First-principles data

Ru self-diffusion along the coincidence interface of Ru(0001) with TiN(001), near-coincidence 16:11 cell, rotated through 4.3°, TiN layer under 3.1% and -0.2% in-plane strain; r²SCAN (remark: this method missed its lab check; an idealized interface); vacancy migration barrier along [2-1-10] (Ru vacancy): 1.98 eV; vacancy migration barrier along [01-10] (Ru vacancy): 1.98 eV; activation energy for Ru self-interstitial migration along [2-1-10]: 0.99 eV; activation energy for Ru self-interstitial migration along [01-10]: 0.99 eV
non-polar orthorhombic (Pbcn) HfO2 with Te on 6.25% of the cation sites, stress-free, one quasi-random Hf30Te2O64 cell; r2SCAN+rVV10 (remark: not checked against measurements); pseudocubic short-axis length: 4.933 Å; intermediate pseudocubic lattice constant: 5.218 Å; long-axis lattice parameter of the pseudocubic cell: 5.704 Å
Co(iPr-amd)2 adsorbed on Co/Si-terminated CoSi2(110), iPr-amd: N,N'-diisopropylacetamidinate; rev-vdW-DF2; d_min(Co–Si), adsorbate Co to surface Si: 2.22 Å; nearest-neighbor distance from adsorbate Co to surface Co: 2.49 Å; d_min(N–Co), adsorbate N to surface Co: 2.02 Å; longest C-C bond length in the adsorbate: 1.54 Å; r_max(Co–N), adsorbate-internal bonds: 2.26 Å; r_max(C–N), adsorbate-internal bonds: 1.51 Å
Pb-substituted polar orthorhombic Hf0.5Zr0.5O2 with Pb on 3.12% of cation sites and 1.56% of the O sites vacant to compensate it, cell and ions relaxed to zero stress, single Zr16Hf15PbO63 SQS cell, single-domain state, 1 along the long axis, 3 along P measured from the fluorite phase; LDA (remark: not checked against measurements); piezoelectric constant e33: -1.57 C/m²; piezoelectric constant e31: -1.24 C/m²; piezoelectric constant e32: -1.65 C/m²; piezoelectric constant e15: -0.16 C/m²; piezoelectric constant e24: 0.72 C/m²